[LDA] (0001) hexagonal Mg3YCu3 surface (P63/m, no. 176), 4.4 Å film: density of states within about 0.2 eV of the Fermi level = 0.719 states/eV per atom
[r2SCAN] (100) tetragonal YNi2Zn4 surface (I4/mmm, no. 139), 9.5 Å film: work function = 4.07 eV
[HSE06] trigonal GaAl2N2As (P3m1, no. 156): density of states within about 0.4 eV of the Fermi level = 0.077 states/eV per atom
[PET-OMat-S (machine-learned potential)] Ta6Al7 (R-3m): bulk modulus = 153 GPa
[rev-vdW-DF2] CaTiF6 (calcium hexafluorotitanate), (001) slab, about 8 Å thick, with Cl for the outermost F: ionization potential = 8.18 eV
[r2SCAN] tetragonal ordered IrIn0.5Ga0.5 (P4/mmm, no. 123): lattice constant a = 2.986 Å, lattice constant c = 6.866 Å, density = 15.43 g/cm³, mean distance to the nearest neighbour = 2.665 Å, shortest distance between two atoms = 2.605 Å
[r2SCAN+rVV10] (110) tetragonal HfTa2Mn3 surface (P4/mmm, no. 123), 8.6 Å film (remark: doubtful: it includes the strain energy of another functional's geometry): surface energy = 2.77 J/m²
[DD-RSH-CAM] orthorhombic AgC4N3 (silver tricyanomethanide) (Ima2, no. 46): computed widest gap near the Fermi level = 6.275 eV, computed gap between filled and empty levels = 6.275 eV
[mTASK] tetragonal Pt4Pd4Bi (I4/mmm, no. 139): density of states within about 0.4 eV of the Fermi level = 0.899 states/eV per atom
[r2SCAN] tetragonal Zr4CrZn3 (P4/mmm, no. 123): volume = 18.0 Å³ per atom
[PBEsol] trigonal Pd2CuIn (P3m1, no. 156), Li substituting for Pd (Li_Pd) (next to 3 In and 9 Pd), 25% Li: density of states within about 0.4 eV of the Fermi level = 0.488 states/eV per atom
[r2SCAN+SOC] triclinic Ge8SSe2Te5 (P1, no. 1) (remark: doubtful: the cells may differ in a second way, such as a distortion that only some of them made, so their differences needn't come from the stated change): computed widest gap near the Fermi level = 0.497 eV
[PET-OMAD-S (machine-learned potential)] triclinic Sb4In2Se7SCl2 (P1, no. 1): transverse speed of sound in a polycrystal = 1.944 km/s, elastic Debye temperature = 222.7 K
[HSEsol] (11-20) trigonal Au3Ag2In4 surface (P3m1, no. 156), 9.0 Å film (remark: doubtful: it includes the strain energy of another functional's geometry): surface energy = 0.81 J/m²
[rVV10] monoclinic Ge2SnF8 (C2/m, no. 12), O substituting for F (O_F) (site 3 of 3), 1 in 24: computed widest gap near the Fermi level = 1.637 eV, computed gap between filled and empty levels = 0.338 eV
[PBEsol] Ga2Al2NP3 (R3m), (11-20) surface, 5.5 Å film: computed band gap = 0.66 eV